First-principles data

compound  symmetry  theory  result
NpMn₃O₆F₂  C2/m  r²SCAN+U  main component Vzz of the EFG tensor at F -7.11 ×10²¹ V/m²; fluorine electric field gradient (EFG) asymmetry parameter 0.62
ZnNi₂Sc₂  P4/mbm  r2SCAN  volume 15.8 Å³ per atom